Calculated properties

Within r²SCAN on HSE06 geometries, Al on Si's site next to interstitial F in 4H-SiC (P63mc) (4H polytype, charge -1, spin 1/2, on the hexagonal site of Si, about C1 symmetry, nucleus: Si with 1 F at 1.83 Å and 4 C at 1.90 to 1.93 Å, 1.9 Å from the atom with the most spin) (remark: this charge is never the stable one; the isotropic part lacks core polarization) is found to have a ²⁹Si Fermi contact term of 20.1 MHz and an anisotropic HF interaction constant b for ²⁹Si (defined by A∥ = a + 2b) of 0.97 MHz.